Computed values

The solute Co on the (111) surface of Rh (Fm-3m) (unreconstructed, with the B step (close-packed, with a triangular microfacet), on the vicinal (332) surface with terraces 12.3 Å wide, one Co per 8.0 Å of step) was studied in LDA on rescaled PBEsol geometries (remark: the same calculation in r2SCAN+rVV10 missed its lab check), where its binding energy to the step (from its best terrace site to its best step site, positive if it gathers at steps) equals 0.14 eV, its change in the step energy per length (on moving the Co from the terrace to the step) equals -17 meV/Å, its log10 of the ratio of its best step site's occupancy to its best terrace site's (dilute Boltzmann estimate at 25 °C) equals 2.3, its log10 of the ratio of its best step site's occupancy to its best terrace site's (dilute Boltzmann estimate at 200 °C) equals 1.5 and its log10 of the ratio of its best step site's occupancy to its best terrace site's (dilute Boltzmann estimate at 400 °C) equals 1.0.